Task: estimate the ωB97X-D3(BJ) result for the transition state of the gas-phase reaction HfCpCl3 + cyclo[CH2SiH2CH2SiH2] → Hf(CH2SiH2CH2SiH2(cyclo[CHCHCHCHCH]))Cl3 (singlet path; second reactant: a molecular model of a carbosilane ring of two Si; surface modeled: a low-k organosilicate) (remark: another of the model's groups binds in the highest saddle, which may lie too low).
Answer: Hf-Si Mayer bond order (additional bond between the two reactants) 0.34, C-Si distance (additional bond between the two reactants) 2.62 Å, C-Si Mayer bond order (additional bond between the two reactants) 0.23 and total Hirshfeld charge on the first reactant's atoms -0.10 e